Computed values

DFT-PBE predicts that Co1 Ni1 Si2 (space group No. 123) has an electronic DOS in a window of about ±0.2 eV centered on the Fermi energy of 0.526 states/eV per atom.
PBE+D3(BJ) predicts that Au1 O2 Sb1 (space group No. 166) (at 10 GPa) (remark: doubtful) has an electronic DOS in a window of about ±0.2 eV centered on the Fermi energy of 0.068 states/eV per atom.